DFT results

surface formed by adsorbing HBr on bare AlN(10-10) at an areal density of 9.7 nm⁻², reaction HBr(g) → HBr(surface, split or whole), 0.93 nm² cell by RPBE//r²SCAN+rVV10 (remark: not checked against measurements; a rebuilt layer, which a real surface needn't reach) => mean reaction energy (from zero up to this coverage) -1.73 eV, mean reaction energy (from 6.5 per nm² up to this coverage) -0.63 eV
initially bare bixbyite Y2O3(111), after adsorbing 4.6 HF per nm², reaction HF(g) → HF(surface, split or whole), 1.94 nm² cell by r²SCAN+rVV10 (remark: not checked against measurements; a rebuilt layer, which a real surface needn't reach) => mean reaction energy (from zero up to this coverage) -2.58 eV, mean reaction energy (from 3.1 per nm² up to this coverage) -2.39 eV
hydroxylated wurtzite ZnO(0001) with 5.6 bridging OH per nm², after adsorbing 3.7 HCl per nm², reaction HCl(g) → HCl(surface, split or whole), 1.08 nm² cell by RPBE//r²SCAN+rVV10 (remark: not checked against measurements; a rebuilt layer, which a real surface needn't reach; the polar slab has an unscreened field) => mean reaction energy (from zero up to this coverage) -1.56 eV, mean reaction energy (from 1.9 per nm² up to this coverage) -1.33 eV
initially bare Au(100), after adsorbing 8.9 Br per nm², reaction Br(g) → Br(surface), 1.34 nm² cell by r²SCAN+rVV10 (remark: this method missed its lab check; a rebuilt layer, which a real surface needn't reach) => mean reaction energy (from zero up to this coverage) -2.28 eV
N adsorbed on clean Cu(110), coverage 1.4 nm⁻², reaction N(g) → N(surface), 0.72 nm² cell by r²SCAN+rVV10 (remark: this method missed its lab check) => mean reaction energy (from zero up to this coverage) -4.03 eV
Si0.5Ge0.5(100)-(2×1), with one H on each dimer atom, after adsorbing 3.3 O per nm², reaction O(g) → O(surface), 1.23 nm² cell by RPBE//r²SCAN+rVV10 (remark: r2SCAN+rVV10 missed its lab check on metals; a rebuilt layer, which a real surface needn't reach; one random arrangement of the alloy) => mean reaction energy (from zero up to this coverage) -6.06 eV
(010) surface of β-Ga2O3, hydroxylated with 5.8 terminal and 5.8 bridging OH groups per nm², following replacement of 11.6 of these groups per nm² with chlorine atoms, reaction OH(surface) + HCl(g) → Cl(surface) + H2O(g), 1.37 nm² cell by RPBE//r²SCAN+rVV10 (remark: not checked against measurements; a rebuilt layer, which a real surface needn't reach) => mean reaction energy (from zero up to this coverage) -0.06 eV, mean reaction energy (from 8.7 per nm² up to this coverage) 0.30 eV
initially bare Ni(111), after adsorbing 28.9 H per nm², reaction 1/2 H2(g) → H(surface), 0.62 nm² cell by RPBE//r²SCAN+rVV10 (remark: r2SCAN+rVV10 missed its lab check; its electronic state is in doubt) => mean reaction energy (from zero up to this coverage) -0.13 eV, mean reaction energy (from 19.2 per nm² up to this coverage) 0.25 eV
(0001)-oriented α-Al2O3 with 15.3 HF/nm² adsorbed on a previously adsorbate-free surface, reaction HF(g) → HF(surface, split or whole), 1.37 nm² cell by r²SCAN+rVV10 (remark: not checked against measurements; a rebuilt layer, which a real surface needn't reach) => mean reaction energy (from zero up to this coverage) -1.71 eV, mean reaction energy (from 10.2 per nm² up to this coverage) -1.22 eV
hydroxylated m-ZrO2(-111) (4.5 bridging OH nm⁻²) after exchange of 4.5 OH nm⁻² for Br, reaction OH(surface) + 1/2 Br2(g) → Br(surface) + 1/2 O2(g) + 1/2 H2(g), 1.33 nm² cell by HSE06//r²SCAN+rVV10 (remark: not checked against measurements) => mean reaction energy (from zero up to this coverage) 1.71 eV
rearranged form of bare C54-TiSi2(001), after adsorbing 15.3 Cl per nm², reaction 1/2 Cl2(g) → Cl(surface), 1.57 nm² cell by r²SCAN+rVV10 (remark: not checked against measurements; a rebuilt layer, which a real surface needn't reach) => mean reaction energy (from zero up to this coverage) -2.10 eV, mean reaction energy (from 11.5 per nm² up to this coverage) -1.67 eV
β-Si3N4(0001) with 6.0 NH2 per nm² and 6.0 NH per nm², after exchanging 2.0 NH2 per nm² for F, reaction NH2(surface) + 1/2 F2(g) → F(surface) + 1/2 N2(g) + H2(g), 1.50 nm² cell by HSE06//r²SCAN+rVV10 (remark: not checked against measurements) => mean reaction energy (from zero up to this coverage) -2.90 eV
initially clean rutile TiO2(110) with 5.2 adsorbed HBr molecules per nm², reaction HBr(g) → HBr(surface, split or whole), 1.15 nm² cell by RPBE//r²SCAN+rVV10 (remark: not checked against measurements; sensitive to the slab's thickness) => mean reaction energy (from zero up to this coverage) -0.09 eV, mean reaction energy (from 3.5 per nm² up to this coverage) 0.62 eV
initially bare Ir(111), after adsorbing 15.7 H per nm², reaction H(g) → H(surface), 0.76 nm² cell by rev-vdW-DF2//r²SCAN+rVV10 (remark: r2SCAN+rVV10 missed its lab check) => mean reaction energy (from zero up to this coverage) -2.77 eV
initially clean RuAl(110) after adsorption of 1.0 O atoms per nm², reaction O(g) → O(surface), 1.00 nm² cell by r²SCAN+rVV10 (remark: this method missed its lab check; r2SCAN+rVV10's magnetism here may be an artefact) => mean reaction energy (from zero up to this coverage) -6.10 eV
initially bare bixbyite-type In2O3(111) after O → 2 Cl exchange at 0.6 O sites per nm², reaction O(surface) + Cl2(g) → 2 Cl(surface) + 1/2 O2(g), 1.78 nm² cell by HSE06//r²SCAN+rVV10 (remark: not checked against measurements) => mean reaction energy (from zero up to this coverage) -2.27 eV
GaN(0001), with OH on three in four of the top Ga atoms and H2O on the rest, after adsorbing 3.8 HCl per nm², reaction HCl(g) → HCl(surface, split or whole), 1.05 nm² cell by HSE06//r²SCAN+rVV10 (remark: not checked against measurements; a rebuilt layer, which a real surface needn't reach; the polar slab has an unscreened field; the starting surface has a lower form) => mean reaction energy (from zero up to this coverage) -0.94 eV, mean reaction energy (from 1.9 per nm² up to this coverage) -0.67 eV
initially bare MgO(100) after substitution of 0.7 O per nm², each by 2 F, reaction O(surface) + 2 HF(g) → 2 F(surface) + H2O(g), 1.41 nm² cell by RPBE//r²SCAN+rVV10 (remark: not checked against measurements) => mean reaction energy (from zero up to this coverage) -1.15 eV
Cl adsorbed on clean Al(110), coverage 2.2 nm⁻², reaction 1/2 Cl2(g) → Cl(surface), 0.90 nm² cell by RPBE//r²SCAN+rVV10 (remark: r2SCAN+rVV10 missed its lab check) => mean reaction energy (from zero up to this coverage) -2.15 eV, mean reaction energy (from 1.1 per nm² up to this coverage) -2.12 eV
Br adsorbed on clean Pt(111), coverage 1.2 nm⁻², reaction HBr(g) → Br(surface) + 1/2 H2(g), 0.80 nm² cell by RPBE//r²SCAN+rVV10 (remark: r2SCAN+rVV10 missed its lab check; r2SCAN+rVV10's magnetism here may be an artefact) => mean reaction energy (from zero up to this coverage) -0.48 eV
silicon (100)-(2×1) with a single hydrogen on each dimer atom, after 5.1 H per nm² are replaced by iodine, reaction H(surface) + 1/2 I2(g) → I(surface) + 1/2 H2(g), 1.18 nm² cell by rev-vdW-DF2//r²SCAN+rVV10 (remark: r2SCAN+rVV10 missed its lab check on metals) => mean reaction energy (from zero up to this coverage) -0.90 eV
HCl-modified hydroxylated α-quartz SiO2(0001), starting from 9.7 geminal silanols per nm² and adsorbing 5.6 HCl per nm², reaction HCl(g) → HCl(surface, split or whole), 1.44 nm² cell by RPBE//r²SCAN+rVV10 (remark: not checked against measurements) => mean reaction energy (from zero up to this coverage) 0.01 eV, mean reaction energy (from 4.2 per nm² up to this coverage) 0.07 eV
monolayer MoS2 with 5.7 × 10¹⁴ cm⁻² of its sulfur atoms replaced by chlorine, reaction S(surface) + HCl(g) + 1/2 H2(g) → Cl(surface) + H2S(g), 1.40 nm² cell by rev-vdW-DF2//r²SCAN+rVV10 (remark: not checked against measurements; a rebuilt layer, which a real surface needn't reach) => mean reaction energy (from zero up to this coverage) 1.61 eV, mean reaction energy (from 2.9 per nm² up to this coverage) 1.49 eV
F adsorbed on clean Mo(110), coverage 4.8 nm⁻², reaction F(g) → F(surface), 0.84 nm² cell by r²SCAN+rVV10 (remark: this method missed its lab check) => mean reaction energy (from zero up to this coverage) -5.22 eV